Simulation summary

## Zn at the Cu Σ3 (111)[1-10] symmetric tilt GB (fcc), area per solute atom of 0.66 nm²
GGA-PBEsol results
remark: the same calculation in r2SCAN missed its lab check
solute binding energy at the most stable site relative to a substitutional site in bulk Cu, negative if bound: -0.01 eV